DFT results

## rubidium neodymium zinc oxide RbNdZnO₃ (C2/m)
HSE06 results
remark: 4f levels left out
calculated energy band gap: 4.11 eV

## BaBe3Te4 (Ama2)
HSE06 results
calculated energy band gap: 2.45 eV

## magnesium rhodium hydride Mg₂RhH₆ (Fm3̄m)
r2SCAN results
calculated energy band gap: 0.00 eV

## MoSI (C2/m)
HSE06 results
calculated energy band gap: 0.20 eV